Computed values

Q: What does r²SCAN+rVV10 give for the layered α-LiAlO2(10-17) surface?
A: The γ_surf is 1.44 J/m^2.

Task: estimate the r2SCAN meta-GGA result for the AuBe8Ge7As16(100) surface (space group I-4, tetragonal).
Answer: γ_surf 0.88 J/m^2

Q: What does r2SCAN meta-GGA give for the LaPd4As2(201) surface (space group P42/mnm, tetragonal)?
A: The γ_surf is 1.15 J/m^2.

Task: estimate the r2SCAN meta-GGA result for the YMgCu4(331) surface (space group F-43m, cubic).
Answer: γ_surf 1.50 J/m^2